Calculated properties

DFT (r2SCAN) predicts that ErV2Ga4 (I4/mmm) has a reflectance (450 nm) of 54 %, a reflectance (550 nm) of 53 %, a reflectance (633 nm) of 51 % and a reflectance (650 nm) of 50 %.